corundum-type Mg4Ta2O9 by r2SCAN meta-GGA → electron polaron mass 2.9 m_e
barium zirconate [R-3c, #167], substitutional Cl impurity at the O site, at the chemical potential limit most favorable to the defect by r2SCAN with HSE06 band edges (remark: further charges may be stable) → formation energy with Fermi level in mid gap 0.85 eV
Ta2NiSe7 [C2/m, #12], free holes by HSE06 + SOC → Seebeck coefficient at 600 K (doping 1e+18 per cm³) -2 μV/K, Seebeck coefficient at 600 K (doping 1e+20 per cm³) 6 μV/K
Bi14WO24 [I4/m, #87] by r2SCAN meta-GGA → elastic constant (C66) 44.7 GPa
huntite (CaMg3(CO3)4), calculated at 600 K by r2SCAN meta-GGA → lattice thermal conductivity within one 100 nm grain (a) 2.4 W/(m K), lattice thermal conductivity within one 100 nm grain (b) 2.4 W/(m K), lattice thermal conductivity within one 100 nm grain (c) 2.5 W/(m K)
FeTa2S6 [Cm, #8] by r2SCAN + SOC (remark: The undoped crystal's own electrons and holes change the coefficient by 10 μV/K or more up to 10¹⁸ per cm³ at 900 K, and the second set's often at heavier doping and lower temperature too. Those values hang on the gap, and on giving electrons and holes the same relaxation time. r2SCAN usually makes a gap too narrow. HSE06 gives these bands a gap of 1.79 eV) → undoped Seebeck coefficient (600 K) 10 μV/K
CuZn2AlS4 [I-42m], Dy on Cu's site by r2SCAN with HSE06 band edges (remark: further charges may be stable; 4f levels left out) → transition level above valence band (+2/0) 2.21 eV, transition level below conduction band (+2/0) 0.87 eV
MnCuAu4 [C2/m, #12] by r2SCAN + SOC → orbital moments (spins along [0.18 0 1], Mn) -0.009 μB, orbital moments (spins along b, Mn) -0.002 μB
I-43d Bi4Si3O12(100) on P63mc CdSe(11-20) by r2SCAN+rVV10 with HSE06 band edges (remark: this method missed its lab check) → conduction offset (film less substrate) 1.29 eV
FeMo2O8(O2) [P-1, #2] by HSE06 hybrid DFT → theoretical band gap 2.6 eV
Lu3Ga5O12 [Ia-3d], Mn on Ga's site, site 24d at 0.38 0 0.25 by r2SCAN with HSE06 band edges → transition level above valence band (+4/+3) 0.06 eV, transition level below conduction band (+4/+3) 5.14 eV, transition level above valence band (+3/+2) 0.41 eV
Ba2IrPt3Sn4 [P-4m2], 193Ir Mössbauer spectrum by r2SCAN meta-GGA → quadrupole splitting (Ir) 0.30 mm/s, field gradient Vzz (Ir) 1.93 ×10²¹ V/m², field gradient's asymmetry (Ir) 0.00
Ba3Ag2 [R-3, #148] by r2SCAN meta-GGA → volume 41 Å³/atom
fergusonite yttrium niobate, native Nb interstitial by r2SCAN with HSE06 band edges → transition level above valence band (+5/+4) 2.61 eV, transition level below conduction band (+5/+4) 2.63 eV, transition level above valence band (+4/+3) 2.65 eV, transition level below conduction band (+4/+3) 2.59 eV, transition level above valence band (+3/+2) 2.97 eV, transition level below conduction band (+3/+2) 2.27 eV
diamond-cubic Ge [Fd-3m], Ba on Ge's site by HSE06 hybrid DFT (remark: further charges may be stable) → transition level above valence band (0/-1) 0.30 eV, transition level below conduction band (0/-1) 0.47 eV, transition level above valence band (-1/-2) 0.43 eV, transition level below conduction band (-1/-2) 0.33 eV
SrIrGe [P4/nmm, #129] by r2SCAN+rVV10 → net moment 0.0 μB/atom
CsPb(BF4)Cl2 [P-4m2, #115] by r2SCAN shifted to the HSE06 gap + SOC → onset of direct absorption at 10 per μm 4.05 eV
Ca2VWO6 [I4/m, #87] by r2SCAN+U shifted to the HSE06 gap → refractive index at 589 nm (across c) 2.84, refractive index at 589 nm (along c) 5.60
Ruddlesden-Popper Ba2SnO4 [I4/mmm], Cl on O's site, site 4e at 0 0 0.16, in the growth that favours it most by r2SCAN with HSE06 band edges (remark: further charges may be stable) → formation energy with Fermi level at valence band top (charge +1) -1.20 eV
orthorhombic lanthanum yttrium oxide [Pnma, #62], Y vacancy, at the chemical potential limit most favorable to the defect by r2SCAN with HSE06 band edges → formation energy with Fermi level in mid gap -0.18 eV
La3CuSiSe7 [P63, #173], substitutional Cr impurity at the Cu site by DD-RSH-CAM → transition level above valence band (+2/+1) 0.72 eV, transition level above valence band (+1/0) 1.91 eV
melt-quenched amorphous Ni67W17Zr16 by r2SCAN meta-GGA (remark: a learned potential made the glass; the density missed its lab check) → Young's modulus 124.678 GPa, mean coordination by solid-angle shells 12.033, mean bond length by solid-angle shells 2.679 Å
Zr5Co2Au2 [Cmce, #64] by r2SCAN meta-GGA → quadrupole coupling size (Au) 292 MHz, highest NQR line (Au) 148 MHz
LiTlHgF6 [P-31c, #163] by r2SCAN meta-GGA → field gradient Vzz (Hg) 1.27 ×10²¹ V/m², field gradient's asymmetry (Hg) 0.00, quadrupole coupling size (Hg) 11.9 MHz, highest NQR line (Hg) 5.96 MHz
sodium nickel carbonophosphate [P21/m, #11], calculated at 300 K by r2SCAN+U → lattice thermal conductivity (b) 2.6 W/(m K)
CrPt9Sn2 [P4/mmm] by r2SCAN meta-GGA → field gradient Vzz (Cr) -0.79 ×10²¹ V/m², quadrupole coupling size (Cr) 2.88 MHz, highest NQR line (Cr) 1.44 MHz
AgCrO4 [C2/m, #12] by r2SCAN+rVV10 shifted to the HSE06 gap → direct absorption at 589 nm 33 per μm
As2Se2S [C2/m, #12] by r2SCAN+rVV10 → rms displacement at 298 K (S, a) 0.109 Å, rms displacement at 298 K (S, b) 0.105 Å, rms displacement at 298 K (S, c) 0.118 Å
I-42d MgGeP2(001) on I-42d MgGeAs2(001), fit 4 by HSE06 hybrid DFT (remark: not checked against measurements) → conduction offset (film less substrate) 0.04 eV
FeTiIrO6 [P-31c, #163] by r2SCAN+U → field gradient Vzz (Ir) 8.60 ×10²¹ V/m², field gradient's asymmetry (Ir) 0.00, quadrupole coupling size (Ir) 170 MHz, highest NQR line (Ir) 84.8 MHz
Sb(0001) on Si-ended RuSi(111) by r2SCAN+rVV10 → work of adhesion (at most twice the metal's surface energy) 0.43 J/m²
SrRhIrSn2 [P4/nmm, #129], 193Ir nuclear gamma resonance (NGR) spectrum by r2SCAN meta-GGA → quadrupole splitting (Ir) -1.13 mm/s, field gradient Vzz (Ir) -7.33 ×10²¹ V/m², field gradient's asymmetry (Ir) 0.00